We ran GGA-PBEsol on LaPd4Sn2 (101) (#140) (slab thickness = 8.8 Å) and found that its surface formation energy is 1.3 J/m^2.
When CaLaSe2 (001) (#141) (slab thickness = 8.9 Å) is calculated with HSE (remark: doubtful: it includes the strain energy of another functional's geometry), the surface formation energy is 0.4 J/m^2.
When SrCo2GeN (100) (#63) (slab thickness = 3.9 Å) is calculated with GGA-PBEsol, the surface formation energy is 1.4 J/m^2.
When the (11-20) surface of FeCoPtNi (R3m) (3.9 Å film) is calculated with MACE-MPA-0 (machine-learned potential), the surface formation energy is 2.1 J/m^2.
When Tl2HSBr (100) (#11) (slab thickness = 18.0 Å) is calculated with r²SCAN, the surface formation energy is 0.2 J/m^2.
When VW4Si3 (101) (#140) (slab thickness = 6.4 Å) is calculated with GGA-PBEsol, the surface formation energy is 2.7 J/m^2.
We ran GGA-PBEsol on Sc5GeTe5 (100) (#12) (slab thickness = 6.0 Å) and found that its surface formation energy is 1.1 J/m^2.
When ZrMoSi (001) (#62) (slab thickness = 12.3 Å) is calculated with optB88-vdW (remark: doubtful: it includes the strain energy of another functional's geometry), the surface formation energy is 2.5 J/m^2.
When the (11-20) surface of Sc3HfPd4 (R-3m) (9.3 Å film) is calculated with r²SCAN, the surface formation energy is 1.3 J/m^2.
We ran r²SCAN on ordered Hg0.4Zn0.6Se (100) (#44) (slab thickness = 6.2 Å) and found that its surface formation energy is 0.3 J/m^2.
When W7Ag (010) (#65) (slab thickness = 8.9 Å) is calculated with HISS (remark: doubtful: it includes the strain energy of another functional's geometry), the surface formation energy is 3.5 J/m^2.
When YGa4 (100) (#74) (slab thickness = 6.6 Å) is calculated with PET-OMat-S (machine-learned potential), the surface formation energy is 0.7 J/m^2.
We ran HISS on the (010) surface of YScIn2N4 (P21/m) (6.6 Å film) (remark: doubtful: it includes the strain energy of another functional's geometry) and found that its surface formation energy is 2.2 J/m^2.
When the (11-20) surface of CaMg2AsSb (P3m1) (13.5 Å film) is calculated with GGA-PBEsol, the surface formation energy is 0.8 J/m^2.
We ran r2SCAN+D3(BJ) on the (110) surface of V5Al4 (I4/mmm) (12.2 Å film) (remark: doubtful: it includes the strain energy of another functional's geometry) and found that its surface formation energy is 2.3 J/m^2.
When ZrPtZn2 (110) (#216) (slab thickness = 4.5 Å) is calculated with DFT-LDA (remark: doubtful: it includes the strain energy of another functional's geometry), the surface formation energy is 2.1 J/m^2.
We ran HSE on SrLaCoH6 (110) (#216) (slab thickness = 7.7 Å) (remark: doubtful: it includes the strain energy of another functional's geometry) and found that its surface formation energy is 0.9 J/m^2.
We ran PET-OMat-S (machine-learned potential) on DyMoB4 (010) (#55) (slab thickness = 11.6 Å) and found that its surface formation energy is 2.5 J/m^2.
We ran WC on Zr6PdIn (100) (#139) (slab thickness = 4.4 Å) (remark: doubtful: it includes the strain energy of another functional's geometry) and found that its surface formation energy is 1.7 J/m^2.
We ran r2SCAN+D3(BJ)-ATM on NaLiCuF6 (11-20) (#149) (slab thickness = 7.5 Å) (remark: doubtful: it includes the strain energy of another functional's geometry) and found that its surface formation energy is 0.6 J/m^2.
When Au4Ag3 (110) (#71) (slab thickness = 11.7 Å) is calculated with HSE (remark: doubtful: it includes the strain energy of another functional's geometry), the surface formation energy is 0.8 J/m^2.
When the (001) surface of LiUN2 (I41/amd) (8.3 Å film) is calculated with PBEsol+SOC (remark: doubtful), the surface formation energy is 1.0 J/m^2.
We ran SOGGA on orthorhombic antiperovskite Ba3GeO (100) (slab thickness = 15.1 Å) (remark: doubtful: it includes the strain energy of another functional's geometry) and found that its surface formation energy is 0.5 J/m^2.
We ran r2SCAN+D3(BJ) on the (100) surface of Cu2PS4 (I-42m) (13.3 Å film) and found that its surface formation energy is 0.5 J/m^2.
When ordered PbS0.5Se0.5 (110) (#141) (slab thickness = 8.5 Å) is calculated with r²SCAN, the surface formation energy is 0.3 J/m^2.
We ran BEEF-vdW on IrNiCu4 (101) (#123) (slab thickness = 10.1 Å) (remark: doubtful: it includes the strain energy of another functional's geometry) and found that its surface formation energy is 1.7 J/m^2.
We ran r²SCAN on Ti2Co3Ga (10-10) (#164) (slab thickness = 7.1 Å) (remark: doubtful) and found that its surface formation energy is 2.6 J/m^2.
We ran HSE on In2Se (001) (#63) (slab thickness = 6.0 Å) (remark: doubtful: it includes the strain energy of another functional's geometry) and found that its surface formation energy is 0.2 J/m^2.
When the (100) surface of Ta5Pt (C2/m) (9.6 Å film) is calculated with SG4 (remark: doubtful: it includes the strain energy of another functional's geometry), the surface formation energy is 3.7 J/m^2.
We ran TM on ordered RuGe0.5Si0.5 (110) (#225) (slab thickness = 8.4 Å) (remark: doubtful: it includes the strain energy of another functional's geometry) and found that its surface formation energy is 1.9 J/m^2.
We ran GAM on Tl2SeBr6 (101) (#87) (slab thickness = 5.9 Å) (remark: doubtful: it includes the strain energy of another functional's geometry) and found that its surface formation energy is 0.1 J/m^2.
We ran optB86b-vdW on Pd2AuSn4 (0001) (#166) (slab thickness = 9.2 Å) (remark: doubtful: it includes the strain energy of another functional's geometry) and found that its surface formation energy is 1.0 J/m^2.